- NbSnS4 (P3m1), neutral Sn interstitial, 24-atom cell: r²SCAN+D3(BJ) average DOS within approximately ±0.4 eV of the Fermi level 0.292 states/eV per atom
- SnPb5C2Ge4 (C2): GGA-PBEsol average DOS within approximately ±0.4 eV of the Fermi level 0.268 states/eV per atom, energy relative to the composition-weighted average of Sn3CGe2 and Pb3CGe2 in their I-4m2 forms -1.849 meV atom⁻¹
- LiBC5 (Amm2), neutral B interstitial, 28-atom cell: GGA-PBEsol average DOS within approximately ±0.4 eV of the Fermi level 0.091 states/eV per atom
- Ta2NbN3 (P-6), neutral Ta vacancy (3-fold site), 36-atom cell: GGA-PBE average DOS within approximately ±0.4 eV of the Fermi level 0.222 states/eV per atom
- xifengite (Fe5Si3), Mn atom occupying a Fe lattice site (Mn_Fe) (8-fold site), 1 of 20 replaced: GGA-PBEsol average DOS within approximately ±0.4 eV of the Fermi level 0.895 states/eV per atom, spin polarisation near the Fermi level -32.01 %, total magnetic moment per cell 28.85 Bohr magnetons, highest spin magnetic moment among all atomic sites 1.711 Bohr magnetons
- Ti4O5 (I4/m), N substituting for O (5-fold site), 1 in 20: LDA average DOS within approximately ±0.4 eV of the Fermi level 0.412 states/eV per atom
- LaCu2Si2 (I4/mmm), As substituting for Si, 1 in 10: revPBE+D3(BJ) average DOS within approximately ±0.4 eV of the Fermi level 0.227 states/eV per atom
- ReMo3S5Se3 (Pm): PBE+D3(BJ) average DOS within approximately ±0.4 eV of the Fermi level 0.260 states/eV per atom, energy relative to the composition-weighted average of Mo4S5Se3 and Re4S5Se3 in their Pm forms 23.23 meV atom⁻¹
- Hf2TiNbN4 (Pmmm): GGA-PBEsol average DOS within approximately ±0.4 eV of the Fermi level 0.398 states/eV per atom
- Ni3CuAl4 (P4/mmm): r²SCAN average DOS within approximately ±0.4 eV of the Fermi level 0.313 states/eV per atom
- TiSi (Cmmm): GGA-PBE average DOS within approximately ±0.4 eV of the Fermi level 0.600 states/eV per atom
- B2 IrAl (Pm-3m), Ge substituting for Al, 12.5% Ge: GGA-PBE (remark: doubtful) average DOS within approximately ±0.4 eV of the Fermi level 0.440 states/eV per atom
- Pd2Ni5IrSi8 (Cm): GGA-PBE average DOS within approximately ±0.4 eV of the Fermi level 0.289 states/eV per atom
- NiSi (Pmmn), Au atom occupying a Ni lattice site (Au_Ni), 1 of 16 replaced: r²SCAN+SOC average DOS within approximately ±0.4 eV of the Fermi level 0.318 states/eV per atom
- CoAgAl2 (P4/mmm), Ni substituting for Co, under -3% of biaxial strain in the (001) plane (on the ordered crystal's own axes), 25% Ni: GGA-PBEsol average DOS within approximately ±0.4 eV of the Fermi level 0.419 states/eV per atom, spin polarisation near the Fermi level 0.09 %, highest spin magnetic moment among all atomic sites 0.359 Bohr magnetons
- Ru2Pt (Immm), Mn substituting for Ru, 1 in 18: GGA-PBE average DOS within approximately ±0.4 eV of the Fermi level 0.963 states/eV per atom, spin polarisation near the Fermi level 0.07 %, total magnetic moment per cell 1.242 Bohr magnetons, highest spin magnetic moment among all atomic sites 2.754 Bohr magnetons
- La2Al3In (Pmm2): WC average DOS within approximately ±0.4 eV of the Fermi level 0.558 states/eV per atom
- ordered Ni3Ge0.5Si0.5 (P4/mmm), Al atom occupying a Ni lattice site (Al_Ni) (next to 8 Ni and 4 Si), x_Al = 4.17%: GGA-PBE average DOS within approximately ±0.4 eV of the Fermi level 0.511 states/eV per atom
- C54 TiSi2 (Fddd), Nb atom occupying a Ti lattice site (Nb_Ti), x_Nb = 8.33%: GGA-PBEsol average DOS within approximately ±0.4 eV of the Fermi level 0.334 states/eV per atom
- Nb2AlN3 (C2/m), O atom occupying a N lattice site (O_N) (next to 3 Al and 3 Nb), 1 of 18 replaced: r²SCAN average DOS within approximately ±0.4 eV of the Fermi level 0.303 states/eV per atom
- ordered Sc0.5Ga0.5N (P4/mmm): GGA-PBE average DOS within approximately ±0.4 eV of the Fermi level 0.030 states/eV per atom
- Ge7C (Cm): vdW-DF average DOS within approximately ±0.4 eV of the Fermi level 0.112 states/eV per atom
- ordered LiMg0.5Cd0.5Ag2 (R-3m), In atom occupying a Cd lattice site (In_Cd), 1 of 4 replaced: GGA-PBEsol average DOS within approximately ±0.4 eV of the Fermi level 0.310 states/eV per atom
- NbWSSe3 (P3m1), Ta atom occupying a W lattice site (Ta_W), 1 of 4 replaced: r²SCAN+D3(BJ) (remark: doubtful) average DOS within approximately ±0.4 eV of the Fermi level 0.452 states/eV per atom
- La6TiVO12 (P-62m): WC average DOS within approximately ±0.4 eV of the Fermi level 0.514 states/eV per atom, spin polarisation near the Fermi level 23.71 %, highest spin magnetic moment among all atomic sites 1.680 Bohr magnetons, energy relative to the composition-weighted average of La3TiO6 and La3VO6 in their P-62m forms -1.463 meV atom⁻¹
- FeCo2B (Pnma), Mn substituting for Fe, 25% Mn: LDA average DOS within approximately ±0.4 eV of the Fermi level 1.041 states/eV per atom, spin polarisation near the Fermi level -34.54 %, total magnetic moment per cell 17.11 Bohr magnetons, highest spin magnetic moment among all atomic sites 2.326 Bohr magnetons
- Si3CGe2 (P3m1), neutral C interstitial, 24-atom cell: GGA-PBEsol average DOS within approximately ±0.4 eV of the Fermi level 0.251 states/eV per atom
- Ta3WC2 (P3m1): TPSS average DOS within approximately ±0.4 eV of the Fermi level 0.316 states/eV per atom
- GeSiCSn (R3m), neutral Si vacancy defect (Vac_Si), supercell size: 28 atoms: LDA average DOS within approximately ±0.4 eV of the Fermi level 0.194 states/eV per atom
- ordered Zr0.4Ti0.6N (R-3m): PBEsol+U average DOS within approximately ±0.4 eV of the Fermi level 0.383 states/eV per atom
- A15 Ti3Au, In atom occupying an Au lattice site (In_Au), 1 of 8 replaced: MS2 average DOS within approximately ±0.4 eV of the Fermi level 1.037 states/eV per atom
- fcc Ir: WC average DOS within approximately ±0.4 eV of the Fermi level 0.936 states/eV per atom